{"compound": "atomic O adsorbed on Ru(0001) precovered with 1.3 dmpd per nm²", "system": "1.59 nm² cell, dmpd: 2,4-dimethylpentadienyl", "method": "optB88-vdW//rev-vdW-DF2", "remark": "the same calculation in rev-vdW-DF2 missed its lab check on clean surfaces; the clean surface's cell may differ in width", "ΔE_ads relative to the clean surface (positive = weaker adsorption) [eV]": 0.05}
{"compound": "MoCp(CO)2(NO) adsorbed on Mo(110) precovered with 11.4 H per nm²", "system": "surface cell area 1.75 nm²", "method": "RPBE//rev-vdW-DF2", "remark": "the same calculation in rev-vdW-DF2 missed its lab check on clean surfaces; an adsorbed state may be short-lived; it may split as it lands", "ΔE_ads relative to the clean surface (positive = weaker adsorption) [eV]": 0.92}